When potassium on the niobium site (K_Nb) in niobium mononitride [P6̄m2, #187] is calculated with DFT-r2SCAN (remark: not checked against measurements; a structure wasn't relaxed in its final electronic state), the solution energy (against bulk K and bulk Nb) is 6.69 eV.